formula; symmetry; functional; remark; enthalpy of formation [eV per atom]
monoclinic Mg4AlGa3S10; Cm; revTPSS; doubtful: it includes the strain energy of another functional's geometry; -1.13
monoclinic SrAgTaS4; P21/m; GAM; -; -0.85
trigonal AuAgCuIn; P3m1; SevenNet-0 (machine-learned potential); -; 0.06
monoclinic Ti6VMoC6N2; Pm; r²SCAN+SOC; doubtful: it includes the strain energy of another functional's geometry; -1.12
Al2Si2S5O; Cm; DFT-HSE06; -; -1.12
tetragonal TaNb3Ru4; I4/mmm; optPBE-vdW; -; -0.23
tetragonal Fe2CoPt2Ni; P4mm; DFT-HSE06; doubtful: it includes the strain energy of another functional's geometry; -0.36
orthorhombic Y3ScPd8Cu4; Immm; SevenNet-l3i5 (machine-learned potential); -; -0.65
cubic Co21Ga2B6; Fm-3m; PET-OMat-S (machine-learned potential); -; -0.21
monoclinic Mn2CoNi; C2/m; DFT-r2SCAN; -; 0.32
Sr2AlBiO6; I4/m; MACE-MPA-0 (machine-learned potential); -; -2.39
rhombohedral Y5Sc3As7P; R3m; PET-OMAD-S (machine-learned potential); -; -1.52
orthorhombic BaPt3As; Cmcm; DFT-PBEsol; -; -0.63
cubic W3Au; Pm-3n; optB88-vdW; doubtful: it includes the strain energy of another functional's geometry; 0.33
orthorhombic Al5N2AsSb2; Imm2; SevenNet-0 (machine-learned potential); -; -0.40
tetragonal NpCuPO; P4/nmm; optPBE-vdW; doubtful: it includes the strain energy of another functional's geometry; -1.62
tetragonal Ti4Rh5Al; P4/mmm; N12; doubtful: it includes the strain energy of another functional's geometry; -0.78
Mg2Cd2STe3; Cm; DFT-PBEsol; -; -0.68
Hg8N4I3Cl; P-3m1; DFT-r2SCAN; -; 0.13
tetragonal La3PtTe2; I4/mmm; PET-OMat-S (machine-learned potential); -; -1.40
cubic Ti3Zn3N; Fd-3m; r²SCAN+SOC; -; -0.81
monoclinic ScGeTe3; P21/m; DFT-r2SCAN; doubtful: it includes the strain energy of another functional's geometry; -0.68
trigonal SiGeBi2Te6; P31m; r²SCAN+D3(BJ); -; -0.20
orthorhombic Cs4Au4I7Br5; Cmm2; WC; doubtful: it includes the strain energy of another functional's geometry; -0.93
CsRbNbI6; F-43m; DFT (LDA); -; -1.32
monoclinic Sc2Hf2N3; C2/m; DFT-PBEsol; -; -1.78
rhombohedral BeZn3S2Se2; R3m; DFT-PBEsol; -; -0.77
trigonal Ba2Al3GaO8; P3; DFT-PBEsol; -; -2.87
orthorhombic SrCaSe2S2; Pnc2; mBEEF; -; -1.48
hexagonal Hf2ZrNbN4; P-6m2; DFT-HSE06; doubtful: it includes the strain energy of another functional's geometry; -1.60
monoclinic Ga3NPSb; Cm; GAM; doubtful: it includes the strain energy of another functional's geometry; 0.01
orthorhombic Pd8GaGe2; Immm; MS1; doubtful: it includes the strain energy of another functional's geometry; -0.53